1. LiVI3 (space group R3c): r2SCAN mass density 4.83 g/cm^3, E_compound − E_competing phases 72 meV atom⁻¹, cohesive energy Ec 3.01 eV per atom
2. MgGe2F6 (space group C2/c, No. 15): r2SCAN shear modulus 6.3 GPa, Young's modulus 16.1 GPa
3. MoReSi4 (space group P4/mmm, No. 123): r2SCAN mass density 8.28 g/cm^3, E_compound − E_competing phases 94 meV atom⁻¹, cohesive energy Ec 5.64 eV per atom, total density of states (TDOS) at EF 0.32 per eV per atom
4. LiAl(CN2)2 (space group C2/c, No. 15): PBEsol, on the structure from r2SCAN+rVV10 PBEsol high-frequency dielectric constant 3.71
5. CaCo3(P2O7)2 (space group P21/c): r2SCAN+U shear modulus 51 GPa, Young's modulus 132 GPa
6. LaMnPt (space group Pnma, No. 62): a learned potential, on a structure that the potential relaxed and DFT didn't MLIP-relaxed volume (no DFT relaxation) 21.99 Å^3/atom, E_f (MLIP energy and geometry, not DFT-relaxed) -0.695 eV per atom, MLP-predicted formation energy with respect to competing phases for a structure relaxed by the MLP only, without DFT 54 meV atom⁻¹
7. Mg3ZnSe4 (space group Pm, No. 6): HSEsol computed direct band gap 3.13 eV, mass density 3.77 g/cm^3, E_compound − E_competing phases 30 meV atom⁻¹
8. FeRhSb5Se (space group P1, No. 1): HSE06 computed Eg 0.55 eV